Computed values

MnGeTe3 (C2/m) by DFT-r2SCAN → maximum local moment m_max 4.17 μB, saturation magnetisation μ_0M_s 0.31 T, spin polarization ratio at the Fermi energy (absolute value) 100 %, energy of the lowest non-ferromagnetic order relative to the ferromagnetic state 43 meV per magnetic atom